First-principles data

compound  case  method  remark  average Born effective charge of Si along the a axis [e]  average Born effective charge of Si along the b axis [e]  site-averaged BEC of Si along c [e]  average Born effective charge of O along the a axis [e]  average Born effective charge of O along the b axis [e]  site-averaged BEC of O along c [e]
Si-substituted perovskite CaTiO3 (1 Si on Ti sites per 8 formula units)  fully optimized at 0 GPa, space group P-1, pseudocubic axes chosen so that a ≤ b ≤ c  PBEsol on r²SCAN+rVV10 geometries  not checked against measurements  5.12  5.03  5.16  -3.02  -3.02  -3.02